{"compound": "triclinic Cd2Zn3Te2O3", "space_group": "#1", "method": "DFT-HSE06", "formation energy [eV/atom]": -0.88}
{"compound": "orthorhombic Mo4Co3Ir", "space_group": "#25", "method": "PET-OMat-S (machine-learned potential)", "formation energy [eV/atom]": -0.05}
{"compound": "orthorhombic TaReTe4", "space_group": "#59", "method": "TM", "remark": "doubtful: it includes the strain energy of another functional's geometry", "formation energy [eV/atom]": -0.27}
{"compound": "monoclinic In7AlAs2Sb6", "space_group": "#6", "method": "PET-MAD-S 1.6 (machine-learned potential)", "formation energy [eV/atom]": -0.27}
{"compound": "CoPdNi4", "space_group": "C2/m", "method": "PET-OMat-S (machine-learned potential)", "formation energy [eV/atom]": 0.04}
{"compound": "Cu2ZnGeS4", "space_group": "P1", "method": "DFT-r2SCAN", "formation energy [eV/atom]": -0.57}
{"compound": "monoclinic Cd2Sn3O8", "space_group": "#12", "method": "DFT-HSE06", "remark": "doubtful: it includes the strain energy of another functional's geometry", "formation energy [eV/atom]": -1.52}
{"compound": "cubic Laves phase NpRu2", "method": "rVV10", "remark": "doubtful", "formation energy [eV/atom]": -0.14}
{"compound": "orthorhombic Co5Ni3Pt2", "space_group": "#38", "method": "DFT-PBEsol", "formation energy [eV/atom]": -0.01}
{"compound": "Zr2Co2Cu", "space_group": "Immm", "method": "PET-OMat-S (machine-learned potential)", "formation energy [eV/atom]": -0.29}
{"compound": "tetragonal Cd2HgS3", "space_group": "#139", "method": "DFT (LDA)", "formation energy [eV/atom]": -0.56}
{"compound": "Mn16PbGe", "space_group": "C2/m", "method": "PET-OMat-S (machine-learned potential)", "formation energy [eV/atom]": 0.10}